Computed values

Formula & Space group & System & Functional & Remark & Result \\
\hline
(100) HfF4 & - & reaction Hf* + 4 F* + SiCl4(g) → Hf vacancy + HfF3Cl(g) + SiFCl3(g) at a top Hf atom (originally bonded to 6 F), 1.52 nm² slab cell & HSE06-D3(BJ)//r2SCAN+rVV10 & r2SCAN+rVV10 missed its lab check on which materials etch & overall ΔE per removed atom 2.91 eV \\
Si0.5Ge0.5(100)-(2×1), one Cl per dimer atom, with 6.5 Cl per nm² then replaced by F & - & removal of one surface atom as GeF4(g), 1.23 nm² slab cell & RPBE//r2SCAN+rVV10 & not checked against measurements; a rebuilt layer, which a real surface needn't reach; an upper bound; one random arrangement of the alloy & E_removal (easiest site found, any ligands from the surface) 5.18 eV \\
reaction of adsorbed Zn(C2H5) with adsorbed IrCl3 to form adsorbed Zn(C2H5)Cl and IrCl2 on Ir(111) & - & - & rev-vdW-DF2 & - & length of the breaking Ir-Cl bond in the transition state 2.56 Å; d_TS(Zn-Cl), forming bond 4.26 Å; imaginary frequency of the transition state (magnitude, rigid slab) 107 1/cm; Q_ads^TS (Bader, net) -0.26 e; zero-point vibrational energy correction to the forward reaction barrier -0.03 eV \\
4H-silicon carbide & - & Os-on-Si substitution (Os_{Si}), Si k-site, spin moment 1 μB at q = +1, 0 μB at q = 0, not the ground-state structure at q = 0 but a metastable one & DFT-HSE06 & such values missed their lab check & E(q = +1, R_eq of q = 0) − E(q = +1, R_eq of q = +1) 0.24 eV; mean number of phonons emitted (Huang–Rhys factor) on relaxing in charge state +1 from the charge 0 geometry 3.1; effective vibrational energy ħΩ of the charge +1 state along the +1/0 configuration coordinate 66 meV; E(q = 0, R_eq of q = +1) − E(q = 0, R_eq of q = 0) 0.24 eV; mean number of phonons emitted (Huang–Rhys factor) on relaxing in charge state 0 from the charge +1 geometry 3.1; effective vibrational energy ħΩ of the charge 0 state along the +1/0 configuration coordinate 66 meV \\
O_i in a-In-Zn-O (In:Zn = 5:1) & - & at a site where it rests at charge 0 as a peroxide ion, with O bonded to Zn at 2.05 Å, In at 2.30 Å, In at 2.37 Å, and O bonded to In at 2.12 Å, In at 2.23 Å, In at 2.39 Å, Fermi level at the conduction band minimum, against ½O2 & HSE06 (relaxed in HSE06) & a learned potential made the glass; not checked against measurements, and a related check on crystals missed; one site in one model & E_f (q = 0) 1.12 eV; E_f (q = -2) -0.04 eV \\
amorphous SiO2 with 4.1 OH per 100 Å² of surface & - & bis(acetylacetonato)dicarbonylruthenium adsorbed on a full inhibitor layer of bis(dimethylamino)dimethylsilane (bound by SiMe2(NMe2)2 + H* → SiC4H12N* + C2H7N; 2.1 per nm²), in-plane cell area 1.45 nm² & r2SCAN+rVV10 & not checked against measurements; one patch of a glass that a learned potential made; the slab has a lower form & molecular E_ads, negative for exothermic adsorption -0.80 eV \\
Si-terminated hexagonal MoSi2(10-11) with adsorbed COOH & - & - & RPBE//rev-vdW-DF2 & the same calculation in rev-vdW-DF2 missed its lab check; the surface itself rearranges & energy of formation from H2O(g), CH4(g) and H2(g) 2.11 eV \\
gaseous NbI4 & - & name: niobium tetraiodide & PBE0-D3(BJ)//ωB97X-D3(BJ) & not checked against measurements; probably a little low, as the bonds to iodine come out too short & VEA 2.61 eV; vertical detachment energy of the anion 3.00 eV \\
Ru(0001) with adsorbed OBO & - & - & rev-vdW-DF2 & this method missed its lab check & energy of formation from H2O(g), BH3(g) and H2(g) -2.87 eV \\
a-InGaZnO4 (cooling rate 3 K/ps) & - & Ga atom (bonded to 4 O; 3.08 Å from the defect) at interstitial H (charge -1; as H on metal; nearest metals Zn at 1.8 Å, In at 2.0 Å, Zn at 2.1 Å, Ga at 3.1 Å and Ga at 3.4 Å) & HSE06 on r2SCAN geometries & such values missed their lab check; a learned potential made the glass; usually not the lowest form at this charge; includes a lasting rearrangement of the glass & ⁷¹Ga QCC (C_Q) -18.4 MHz \\
decomposition of adsorbed cyclo[CH2CH2CHCHCH] to adsorbed cyclopentadiene and an adsorbed hydrogen atom on the Co/Si-terminated (100) face of CoSi & - & - & r2SCAN+rVV10//rev-vdW-DF2 & not checked against measurements; the slab's lower magnetic state isn't used & ΔE of reaction with adsorbates at infinite separation 0.41 eV \\
amorphous In-Ga-Zn oxide (In:Ga:Zn = 1:3:6) & - & Zn atom (bonded to 4 O at 1.92 to 2.00 Å), defect-free, quenched sample 1 & DFT-r2SCAN & such values missed their lab check; a learned potential made the glass; the sign means little, as η is near 1 & C_Q(⁶⁷Zn) -10.7 MHz; EFG asymmetry parameter η 0.93 \\
indium phosphide (InP) & - & C-S pair (C_{P}–S_{P}), charge 0, Cs symmetry, local vibrational mode: the 3rd highest of 3, mainly a stretch of In-C & PBEsol at r2SCAN's lattice & - & harmonic frequency calculated in the 64-atom host supercell with one k-point 500 1/cm \\
interstitial Y impurity in carbon-doped silicon oxide (SiCOH) with 2 CH3 per 3 Si & - & E_F at midgap & r2SCAN+rVV10 on r2SCAN geometries & not checked against measurements; the glass is a bond-switching model; a higher charge may be more stable & most stable charge state 1 e \\
Ca5Pd2 & No. 15 & r2SCAN-relaxed structure, b < c < a & PBEsol + Boltzmann transport with a constant mean free path & the same calculation in r2SCAN missed its lab check & apparent carrier concentration from the magnitude of the mean Hall coefficient at 295 K 2.26 ×10²² cm⁻³; μ_Hall/ℓ (T = 295 K, MFP ℓ in nm) 0.986 cm2/V·s \\
the gas-phase reaction In(OEt) → InH + MeCHO & - & - & PBE0-D3(BJ) & not checked against measurements & ΔH_rxn at 298 K 166.1 kJ/mol; reaction entropy at 298 K and 1 bar 140 J/(mol K) \\
gallium nitride (GaN) & - & H-N pair (H_{i}–N_{i}), charge +1, spin 1/2, about C1 symmetry, nucleus: Ga with 4 N at 1.89 to 1.99 Å, 2.73 Å from the atom with the most spin & PBEsol on HSE06 geometries & the isotropic part lacks core polarization & isotropic hf interaction constant a of ⁶⁹Ga 82.0 MHz; b(⁶⁹Ga) (axial hf term, A∥ = a + 2b) 15.9 MHz \\
Y-substituted wurtzite Al0.75Sc0.25N (8.33% cation-site substitution) & - & (0001) growth plane, -1% biaxial strain, disorder represented by a single quasi-random Al32Sc12Y4N48 supercell & DFT-r2SCAN & not checked against measurements & piezoelectrically stiffened longitudinal sound velocity along the c axis 8.84 km s⁻¹ \\
H_i in a-In-Ga-Zn-O (In:Ga:Zn = 1:2:1) & - & 171-atom supercell, sample 6 & DFT-HSE06 & a learned potential made the glass; not checked against measurements; the RPA puts such levels lower in energy & (+1/-1) transition level below the conduction band minimum (most stable site for each charge state, hydride only for charge -1) -0.75 eV; E_c − E(+1/-1), lowest-energy site for each charge state -0.43 eV \\
gaseous PdO(OH) & - & name: hydroxooxopalladium & ωB97M-V//ωB97X-D3(BJ) & not checked against measurements; spin-contaminated & vertical IE 10.07 eV; adiabatic IE 9.96 eV \\
clean Si(111)-2×2 with adatoms & - & reaction H2O(g) → OH* + H* (dissociative adsorption; OH goes to the Si adatom and H to the Si rest atom) at an adatom and the nearest rest atom (bare Si and bare Si), A_cell = 1.54 nm² & r2SCAN+rVV10 & not checked against measurements & reactant adsorption energy (negative if bound) -0.37 eV; E_rxn of the product vs. separated reactants -2.55 eV \\
dissociative electron attachment to gas-phase NbF5(NH3) yielding F⁻ and NbF4(NH3) & - & - & ωB97M-V//ωB97X-D3(BJ) & not checked against measurements & 0 K thermochemical threshold energy 2.04 eV \\
a-In–Ga–Zn–O with cation ratio In:Ga:Zn = 2:2:1 & - & In atom (bonded to 5 O; 3.26 Å from the defect) at interstitial H (charge -1; as a hydroxyl; nearest metals Ga at 2.4 Å, In at 2.4 Å, Zn at 2.5 Å, Zn at 2.7 Å and In at 3.1 Å) & DFT-r2SCAN & not checked against measurements; a learned potential made the glass; metals trap two of the electrons, and in HSE06 such forms are almost never as stable as charge +1; includes a lasting rearrangement of the glass; without the cell's charged background, about 0.2 eV higher per unit of positive charge; with the core hole its sign may differ & initial-state In 1s core-level binding energy shift relative to the In average in the defect-free film 0.13 eV; change in the atom's initial-state In 1s binding energy on introducing the defect -0.03 eV \\
adsorbed cyclo-C(O)CCHCH2CCHCHCH2 on the (211) surface of rhodium & - & - & rev-vdW-DF2 & this method missed its lab check & energy of formation from H2O(g), CH4(g) and H2(g) 7.86 eV \\
gas-phase ion-pair dissociation e⁻ + SbOF2 → SbOF⁺ + F⁻ + e⁻ & - & - & B2GP-PLYP-D3(BJ)//ωB97X-D3(BJ) & not checked against measurements & 0 K thermochemical threshold energy 9.94 eV \\
tetragonal (P42/nmc) phase of ZrO2 doped with Fe on 6.25% of cation sites, with 1.56% of the O sites vacant for charge compensation & - & zero stress, one Zr30Fe2O63 special quasirandom structure (SQS) & DFT-r2SCAN & not checked against measurements & shortest pseudocubic lattice parameter 5.090 Å; intermediate pseudocubic lattice parameter 5.090 Å; largest pseudocubic lattice parameter 5.215 Å \\
Cu & Fm-3m & Mo migration by the vacancy mechanism, on Cu's site, paired with a vacancy of Cu & optB86b-vdW on r2SCAN geometries & - & local magnetic moment on Mo in the transition state 0.0 μB \\
V_N near the interfaces of Si3N4 on polar-terminated GaN & - & 5.3 Å into the amorphous Si3N4 from interface 2, the N face, (000-1), of GaN against Si3N4, total charge +2, reaction: H in the N vacancy → the vacancy + H on a nearby anion & DFT-HSE06 & one path at one site in one model; not checked against measurements & energy difference between final and initial states, E_f − E_i 0.37 eV \\
CuBe & No. 221 & relaxed using the r2SCAN functional & r2SCAN + Boltzmann transport with a constant mean free path & not checked against measurements & transverse orbital magnetoresistance ratio averaged over three axes for field times mean free path of 100 T nm 0.26 %; transverse orbital magnetoresistance ratio averaged over three axes for field times mean free path of 1000 T nm 9.6 %; three-axis-averaged longitudinal orbital magnetoresistance at Bλ = 100 T·nm 0.089 %; three-axis-averaged longitudinal orbital magnetoresistance at Bλ = 1000 T·nm 5.0 % \\
bare Mo(110) as against amorphous SiO2 with 4.1 × 10¹⁴ OH/cm² & - & initial uptake of MoCl5 after the inhibitor 2,2,6,6-tetramethyl-3,5-heptanedione (enol) (100 Pa; a full layer wherever it stays), precursor supplied at 10 Pa & transition-state theory on rev-vdW-DF2//r2SCAN+rVV10 (no better than guessing on published processes) & this method missed its lab check on sticking probabilities; first steps on ideal surfaces, not a film's selectivity; one patch of a glass that a learned potential made; the slab has a lower form; this approach missed its lab check on selectivity; uptake on Mo(110) may be too high; uptake on SiO2 may be too low & log10 of the uptake selectivity for Mo(110) over SiO2 (ratio of rates) at 250 °C 2.0; log10 of the uptake selectivity for Mo(110) over SiO2 (ratio of rates) at 400 °C 2.5; log10 of the uptake selectivity for Mo(110) over SiO2 (ratio of rates) at 550 °C 2.8 \\
CH3CHCHC* on Al/Rh-terminated RhAl(110) & - & - & rev-vdW-DF2 & - & d(C_ads–Al_surf), shortest 1.95 Å; d(C_ads–Rh_surf), shortest 2.02 Å; maximum C-C bond length within the adsorbate 1.50 Å; C-H bond length of the adsorbed species 1.10 Å \\
W vacancy (V_W) in amorphous W4N & - & average over sites & DFT-r2SCAN & not checked against measurements; a learned potential made the glass; sites were chosen for an easy hop of the host's atom & vacancy formation energy relative to bulk W 2.40 eV \\